| crystal | symmetry | system | method | remark | result |
|---|---|---|---|---|---|
| TaSn3S8 | P-3m1 | neutral S vacancy (site 1 of 4), 36-atom cell, from the pure elements | r²SCAN+D3(BJ) | - | formation energy 2.89 eV |
| Fe$_{6}$Co$_{2}$N | I4/mmm, No. 139 | (101) surface plane, 8.2 Å thick film | GGA-PBEsol | - | workfunction 4.89 eV |
| Bi$_{2}$O$_{3}$ | Pbcn, No. 60 | (010) surface plane, 5.2 Å thick film | HISS | - | E$_{vac}$ − E$_{VBM}$ 6.09 eV |
| 4H-NbSe$_{2}$ | - | As atom occupying a Se lattice site (AsSe) (site 4 of 4), 1/24 substitution | PET-MAD-S 1.6 (machine-learned potential) | doubtful: it includes the strain energy of another functional's geometry | energy of substitution 1.44 eV |
| RuCu2Al3 | P4/mmm | - | LDA | - | DOS within ~0.2 eV of E$_{F}$ 0.198 states/eV per atom |
| CdZn$_{2}$STe$_{2}$ | I$\bar{4}$m2, No. 119 | - | PET-OMAD-S (machine-learned potential) | - | lowest q = 0 optical phonon frequency ν$_{opt}$ (minus sign if imaginary) 36.82 1/cm |
| SrAgZnSi$_{2}$ | I$\bar{4}$m2, No. 119 | (100) surface plane, 4.3 Å thick film | r²SCAN+D3(BJ) | - | workfunction 3.46 eV |
| Th$_{2}$S$_{2}$SeH$_{2}$ | - | isolated sheet | PBEsol+SOC | - | calculated maximum bandgap in the neighbourhood of the Fermi energy 2.523 eV; calculated energy gap between occupied and unoccupied states 2.523 eV |
| VHfNbC3 | P3m1 | (11-20) surface, 7.8 Å film | HSE12s | - | DOS within ~0.2 eV of E$_{F}$ 0.248 states/eV per atom |
| Co$_{8}$NiAg | P3m1, No. 156 | Pt atom occupying a Co lattice site (PtCo) (site 5 of 8), 12.5% Pt-doped | GGA-PBEsol | - | DOS within ~0.4 eV of E$_{F}$ 0.929 states/eV per atom; spin polarisation of the electronic states near the Fermi level -59.69 %; total spin magnetic moment of the cell 12.74 μB; maximum local spin moment 1.832 μB |
| Ti$_{2}$VO$_{4}$ | Fdd2, No. 43 | (100) surface plane, 9.5 Å thick film | SevenNet-l3i5 (machine-learned potential) | - | surface formation energy 1.12 J/m² |
| PbCdSnS$_{3}$ | P3m1, No. 156 | (11$\bar{2}$0) surface plane, 4.0 Å thick film | sX-LDA | - | calculated band-gap energy 2.24 eV |
| YPdAu$_{4}$ | R3m, No. 160 | Li atom occupying an Au lattice site (LiAu) (6-fold site), 1/16 substitution | r²SCAN+SOC | - | DOS within ~0.4 eV of E$_{F}$ 0.387 states/eV per atom |
| Zr$_{4}$RuN$_{2}$ | Cmcm, No. 63 | Sc atom occupying a Zr lattice site (ScZr) (next to 2 N and 2 Ru), 1/16 substitution | r²SCAN | - | DOS within ~0.4 eV of E$_{F}$ 0.455 states/eV per atom |
| Rb$_{2}$MoO$_{2}$S$_{2}$ | C2/c, No. 15 | (001) surface plane, 8.4 Å thick film | sX-LDA | - | calculated lowest direct band-gap energy E$_{dir}$ 3.132 eV |
| RhCo2 | P4/nmm | (100) surface, 3.9 Å film | AM05 | - | total magnetic moment per atom 1.30 μ_B/atom |